Sb₆S₄Te₅ in Cm, no. 8, atomically thin sheet, N = 2 layers; mBEEF (remark: doubtful); ionization energy 5.17 eV
TiMnO4 in P21/c, P substituting for O (next to 1 Mn and 2 Ti), 1 in 24; HSE06 (remark: doubtful: two programs disagree under PBEsol); substitution energy E_sub -0.02 eV
PtCu3Zn in C2/m; HSE06 (remark: doubtful: it includes the strain energy of another functional's geometry); E_form -0.24 eV per atom
Ba₂SrO₃ in Fddd, no. 70; HSE06 (remark: doubtful: it includes the strain energy of another functional's geometry); E_form -2.61 eV per atom